Simulation summary

LaSe(100) (Fm3̄m) on a WN(101̄0) (P6̄m2) substrate; r2SCAN+rVV10; work of separation (WoS) 2.13 J/m²; minimum interfacial distance 2.39 Å; ΔΦ (LaSe relative to WN) -2.74 eV
TiW(100) (Fd3̄m) [bcc (100)] on a NbSe₃(001) (P2₁/m) substrate; r2SCAN+rVV10; work of separation (WoS) 3.44 J/m²; minimum interfacial distance 2.49 Å; ΔΦ (TiW relative to NbSe₃) -0.78 eV
YF₃(010) (Pnma) on a SnF₃(110) (Fm3̄m) substrate; r2SCAN+rVV10; work of separation (WoS) 0.47 J/m²; minimum interfacial distance 2.38 Å; interface dipole potential 0.26 eV
Tl₂BeF₄(001) (Pnma) on a Si₃N₄(101̄0) (P31c) substrate; r2SCAN+rVV10; work of separation (WoS) 1.66 J/m²; minimum interfacial distance 1.65 Å; interface dipole potential -1.52 eV